Formula; System; Functional; TiCl restoring force (t = 13.46 fs) [eV/Å]; TiCl restoring force (t = 24.62 fs) [eV/Å]; TiCl restoring force (t = 39.5 fs) [eV/Å]; TiCl restoring force (t = 59.07 fs) [eV/Å]; TiCl restoring force (t = 87.14 fs) [eV/Å]; TiCl restoring force (t = 118.01 fs) [eV/Å]
Cl-modified TiN(100) (5.6 Cl nm⁻² added to the bare surface); recoil ejection of TiCl from the surface, single 8.294 eV recoil event, entire TiCl fragment knocked perpendicularly away from the surface, initially held by 5 Ti–N bonds with its Ti atom 2.25 Å lower than the highest atom, lateral cell area 0.71 nm², 0 K; r2SCAN molecular dynamics; 3.03; 4.24; 3.78; 2.35; 1.31; 0.71